{"formula": "Au7Cu2", "sg": "P-62m", "case": "(10-10) surface, 13.3 Å film", "xc": "HSE06 hybrid DFT", "remark": "doubtful", "work function [eV]": 5.00}
{"formula": "D019 AlTi3", "case": "(10-10)-oriented surface, film 19.7 angstroms in thickness", "xc": "HSE06 hybrid DFT", "remark": "doubtful", "work function [eV]": 3.39}
{"formula": "AuRhLa3", "case": "(110)-oriented film, thickness ≈ 12 Å, indices referred to the ordered cell, Y substituted for the outermost La", "xc": "r2SCAN meta-GGA", "work function [eV]": 3.06}
{"formula": "Co4IrFe", "sg": "#47", "case": "(110)-oriented surface, film 8.2 angstroms in thickness", "xc": "OFR2", "remark": "not the ground state", "work function [eV]": 5.14}
{"formula": "ordered Mg0.5Zn0.5Ag", "sg": "#225", "case": "(110)-oriented surface, film 9.0 angstroms in thickness", "xc": "DFT (PBEsol)", "work function [eV]": 4.36}
{"formula": "TiNb2N3", "sg": "P-6m2", "case": "(11-20) surface, 8.7 Å film", "xc": "DFT (PBEsol)", "work function [eV]": 4.02}
{"formula": "MoWNbSe6", "sg": "#8", "case": "two-dimensional structure, 1L nanosheet", "xc": "OFR2", "work function [eV]": 5.32}
{"formula": "Al3Co2", "sg": "#166", "case": "(10-11)-oriented surface, film 4.7 angstroms in thickness", "xc": "DFT-LDA", "work function [eV]": 4.10}
{"formula": "Nb2ScB6", "sg": "#191", "case": "(10-10)-oriented surface, film 13.9 angstroms in thickness", "xc": "DFT-LDA", "work function [eV]": 4.98}
{"formula": "Ge4C", "sg": "C2/m", "case": "(110) surface, 3.6 Å film", "xc": "r2SCAN meta-GGA", "remark": "doubtful", "work function [eV]": 4.78}
{"formula": "VW2Ta2C5", "sg": "#139", "case": "(110)-oriented surface, film 6.5 angstroms in thickness", "xc": "HISS", "work function [eV]": 3.99}
{"formula": "ordered In0.8Ga0.2Te", "sg": "#71", "case": "(100)-oriented surface, film 8.6 angstroms in thickness", "xc": "HISS", "work function [eV]": 4.61}
{"formula": "HfTi2Al4", "sg": "I4/mmm", "case": "(101) surface, 8.3 Å film", "xc": "SOGGA", "work function [eV]": 4.39}
{"formula": "Sn2Nb", "sg": "#139", "case": "(100)-oriented surface, film 5.4 angstroms in thickness", "xc": "AM05", "work function [eV]": 4.15}
{"formula": "VMo3", "sg": "Immm", "case": "(010) surface, 8.7 Å film", "xc": "r2SCAN meta-GGA", "work function [eV]": 4.62}
{"formula": "Rh6ZrSc5", "sg": "#65", "case": "(010)-oriented surface, film 13.5 angstroms in thickness", "xc": "r2SCAN meta-GGA", "work function [eV]": 3.94}